Simulation summary

[DFT-PBEsol] Sc2InGaO6 in R3, -1.5% biaxial strain in the (0001) plane (remark: doubtful): directionally averaged hole effective mass (harmonic mean) = 1.957 m₀